1. O4 Si1 Sn1, (100)-cut slab, ~9 Å thick, indexed on the ordered crystal's axes, outermost O replaced by S: WC work function 6.01 eV
2. Ba1 O9 Sn1 Sr2 Ti2 (space group P3m1, trigonal), neutral Ti monovacancy (site 2 of 2), 30-atom simulation cell: SCAN net spin moment of the cell 4 μB, largest spin moment on one atom 0.608 μB
3. InAlN2 (space group I-42d), (110) surface, 4.9 Å film: HSE06 calculated smallest direct gap 1.935 eV; vs observed: Al0.5In0.5N (alloy, wurtzite, P63mc): optical gap 2.56 eV (film, sputtered on sapphire, degenerate n-type 10^20-10^21 cm-3, Burstein-Moss shifted)
4. hcp Tc (space group P63/mmc), (10-10) surface, 9.4 Å film: GGA-PBE density of states within about 0.2 eV of the Fermi level 1.045 states/eV per atom
5. In (space group I4/mmm), (001) surface, 6.8 Å film: LDA (remark: doubtful: it includes the strain energy of another functional's geometry) surface energy 0.55 J/m2; vs observed: In (I4/mmm): mean surface energy 0.63 J/m² (generally measured just below the melting point)
6. Ge3 Sn1 (101̄0) surface (space group P3̄m1, trigonal), slab thickness 3.6 Å, H-passivated: GGA-PBE calculated smallest direct gap 1.119 eV
7. Mo1 Se1 Te1 (space group R3m, rhombohedral), two-dimensional crystal, 1 layer thick: PBE+D3(BJ) hole mass (harmonic mean over directions) 0.872 m_e
8. In5AlN6 (space group P31m), (10-10) surface, 15.6 Å film: GGA-PBEsol electron affinity 4.88 eV
9. ReTiMo₂Te₈ (rhenium titanium molybdenum telluride) (space group Pmm2, orthorhombic): GGA-PBE density of states within about 0.4 eV of the Fermi level 0.592 states/eV per atom, spin polarisation near the Fermi level 1.72 %, largest spin moment on one atom 0.152 μB
10. LuScTa₂O₈ (lutetium scandium tantalum oxide) (space group P2, monoclinic), substitutional Ir impurity at the Ta site (site 1 of 2), sublattice concentration 1/4: GGA-PBE (remark: doubtful: it includes the strain energy of another functional's geometry) substitution energy 8.62 eV
11. HgZn₃S₄ (mercury zinc sulfide) (space group P4̄m2, tetragonal), substitutional Sb impurity at the Hg site, +1.2% biaxial strain in the (001) plane (indexed on the ordered cell), 1 in 4: GGA-PBEsol substitution energy 2.01 eV
12. SrPbHfTiO6 (space group I-4): r²SCAN (remark: doubtful) hole mass (harmonic mean over directions) 1.227 m_e
13. Cs₄TlIn₃I₈ (cesium thallium indium iodide) (space group P3̄m1, trigonal): PET-OMAD-S (machine-learned potential) volume 46.9 Å³/atom
14. GaAl₂N₃ (gallium aluminum nitride) (space group P3m1, trigonal), substitutional Sn impurity at the Ga site, sublattice concentration 1/4: GGA-PBEsol lattice constant a 3.155 Å, lattice constant c 7.755 Å, mean distance from the doped site to its 4 nearest neighbours 2.080 Å, change in volume per atom 3.427 %
15. scheelite-type calcium selenate, substitutional N impurity at the O site, sublattice concentration 1/16: r²SCAN net spin moment of the cell 1 μB, largest spin moment on one atom 0.567 μB
16. InGaTe2 (space group R-3m), (11-20) surface, 6.4 Å film: r²SCAN work function 4.47 eV